Calculated properties

Task: estimate the BEEF-vdW result for orthorhombic In$_5$Ge [No. 65] (remark: doubtful: it includes the strain energy of another functional's geometry).
Answer: heat of formation 0.10 eV per atom

Q: What does DFT (LDA) give for tetragonal Mg$_8$S$_6$TeSe [No. 121]?
A: The heat of formation is -1.43 eV per atom.

Q: What does DFT (LDA) give for cubic SnZn$_3$S$_4$ [No. 215]?
A: The heat of formation is -0.63 eV per atom.

Q: What does r2SCAN+D4 give for NaO [P63/mmc]?
A: The heat of formation is -1.21 eV per atom.
Experimentally, Na2O2 (P-62m) has a formation enthalpy of -504.6 kJ/mol (298 K).

Q: What does r2SCAN+D3(BJ) give for an ultrathin sheet of monoclinic Hf$_2$TiSe$_2$Te$_4$ [No. 12] (layer number N = 1)?
A: The heat of formation is -1.01 eV per atom.

Task: estimate the MACE-MPA-0 (machine-learned potential) result for tetragonal ScV$_4$Ru$_5$ [No. 123].
Answer: heat of formation -0.33 eV per atom

Q: What does DFT (r2SCAN) give for tetragonal Ca$_8$Y [No. 139]?
A: The heat of formation is 0.05 eV per atom.

Task: estimate the MACE-MPA-0 (machine-learned potential) result for LaY2Fe2Ni7 [C2].
Answer: heat of formation -0.27 eV per atom

Q: What does DFT (LDA) give for La6PSb5 [C2/m] (remark: doubtful: it includes the strain energy of another functional's geometry)?
A: The heat of formation is -1.29 eV per atom.

Task: estimate the WC result for orthorhombic BaMgO$_2$ [No. 62] (remark: doubtful: it includes the strain energy of another functional's geometry).
Answer: heat of formation -2.71 eV per atom

Q: What does hybrid DFT (HSE06) give for Bi3As5Te6 [Pm]?
A: The heat of formation is -0.02 eV per atom.

Q: What does DFT (PBEsol) give for orthorhombic Co$_4$InSn$_4$Pb$_3$ [No. 38]?
A: The heat of formation is 0.04 eV per atom.

Task: estimate the rev-vdW-DF2 result for triclinic SnGe$_3$O$_4$ [No. 1].
Answer: heat of formation -1.37 eV per atom

Q: What does DFT (r2SCAN) give for Cd3S2Te [Imm2]?
A: The heat of formation is -0.72 eV per atom.

Task: estimate the DFT (r2SCAN) result for Sc4AgAuHgAl [C2/m].
Answer: heat of formation -0.54 eV per atom

Q: What does SevenNet-l3i5 (machine-learned potential) give for monoclinic HfTiS$_4$ [No. 4]?
A: The heat of formation is -1.29 eV per atom.

Q: What does SevenNet-0 (machine-learned potential) give for BeAg2I4 [I-42m]?
A: The heat of formation is -0.54 eV per atom.

Task: estimate the DFT (PBEsol) result for Ba2CuNi3P8 [P-4m2].
Answer: heat of formation -0.68 eV per atom

Task: estimate the r2SCAN+SOC result for cubic RuPtZnAl [No. 216].
Answer: heat of formation -0.66 eV per atom

Task: estimate the SevenNet-0 (machine-learned potential) result for tetragonal Pt$_2$Ag$_3$ [No. 84].
Answer: heat of formation 0.05 eV per atom

Task: estimate the r2SCAN+D3(BJ) result for monoclinic Hf$_2$Ti$_2$SnS$_{10}$ [No. 12].
Answer: heat of formation -1.48 eV per atom

Task: estimate the hybrid DFT (HSE06) result for trigonal Sn$_2$SiGeTe$_6$ [No. 157] (remark: doubtful: it includes the strain energy of another functional's geometry).
Answer: heat of formation -0.16 eV per atom

Q: What does OFR2 give for NiGe [P4/nmm] (remark: doubtful: it includes the strain energy of another functional's geometry)?
A: The heat of formation is -0.19 eV per atom.

Q: What does r2SCAN+SOC give for RhCu2Al3 [P4/mmm] (remark: doubtful: it includes the strain energy of another functional's geometry)?
A: The heat of formation is -0.53 eV per atom.